DFT results

## amorphous In-Ga oxide (In:Ga = 1:2), O atom (bonded to 3 Ga; 2.48 Å from the defect) at interstitial H (charge -1; as H on metal; nearest metals Ga at 1.6 Å, Ga at 2.0 Å, Ga at 2.9 Å, Ga at 3.0 Å and In at 3.1 Å)
HSE06 on r2SCAN geometries results
remark: such values missed their lab check; a learned potential made the glass; usually not the lowest form at this charge
¹⁷O C_Q: 6.30 MHz

## fluorine occupying one selenium site in a single layer of 2H-WSe2 in vacuum with both in-plane lattice constants reduced by 2%
rev-vdW-DF2 results
remark: such values missed their lab check
transition level ε(1+/0) measured from the VBM: 0.79 eV
transition level ε(1+/0) measured down from the CBM: 0.76 eV
position of the +1/0 defect transition level relative to E_vac: -4.45 eV
transition level ε(0/1-) measured from the VBM: 1.33 eV
transition level ε(0/1-) measured down from the CBM: 0.22 eV
position of the 0/-1 defect transition level relative to E_vac: -3.91 eV

## non-crystalline Ga-Zn oxide of metal composition Ga:Zn = 1:1, Zn atom (bonded to 5 O at 2.00 to 2.13 Å), no defects, quench #5
r2SCAN with semicore states results
remark: such values missed their lab check; a learned potential made the glass
nuclear quadrupole coupling constant C_Q of ⁶⁷Zn: 26.2 MHz

## reaction Rh(MeCp)(chd)* → Rh(MeCp)* + chd* on Rh(111) precovered with 10.2 H per nm², 1.57 nm² cell, chd: 1,3-cyclohexadiene
optB88-vdW//rev-vdW-DF2 results
remark: the same calculation in rev-vdW-DF2 missed its lab check on clean surfaces' barriers; the saddle is mainly another motion than the bond's breaking; the clean surface's value is doubtful
ETS(covered) − ETS(clean), both relative to the gas phase: 0.48 eV